Computed values

the (010) surface of non-polar orthorhombic (Pbcn) ZrO2, with water at a chemical potential of -1.5 eV from a free molecule's energy at 0 K, lowest termination found by r²SCAN+rVV10 (remark: this method missed its lab check; the Pbcn crystal isn't quite a minimum) → surface energy 1.66 J/m²
(-201) surface of θ (C2/m) Al2O3, Δμ_H2O = -1.5 eV relative to a free H2O molecule at 0 K, lowest-energy termination found by r²SCAN+rVV10 (remark: this method missed its lab check) → surface energy 1.20 J/m²